## CoBe2 (#227), (100) face
DFT-r2SCAN results
specific surface energy: 3.01 J m⁻²

## Sr4OF6 (#137), (101) face
DFT-r2SCAN results
specific surface energy: 0.61 J m⁻²

## Ho2Al3Si2 (#12), (111) face
DFT-r2SCAN results
specific surface energy: 1.24 J m⁻²

## LuZnGaO4 (#160), (10-14) face
DFT-r2SCAN results
remark: may be polar
specific surface energy: 1.39 J m⁻²

## Pb2Sb2O7 (Ima2), (110) surface
DFT-r2SCAN results
remark: may be polar
specific surface energy: 0.97 J m⁻²

## ErMn2Si2 (#139), (112) face
DFT-r2SCAN results
specific surface energy: 1.82 J m⁻²

## Au2Al3 (P-3m1), (01-11) surface
DFT-r2SCAN results
specific surface energy: 0.79 J m⁻²

## Hf2ZrN4 (#62), (301) face
DFT-r2SCAN results
remark: may be polar
specific surface energy: 1.90 J m⁻²

## K3Y(BO3)2 (#58), (210) face
DFT-r2SCAN results
specific surface energy: 0.78 J m⁻²

## α-SrMnO3 (#194), (10-11) face
r2SCAN+U results
specific surface energy: 1.23 J m⁻²

## CuInSnSe4 (#82), (213) face
r2SCAN+rVV10 results
remark: may be polar
specific surface energy: 0.60 J m⁻²

## KPbPS4 (#62), (100) face
r2SCAN+rVV10 results
specific surface energy: 0.24 J m⁻²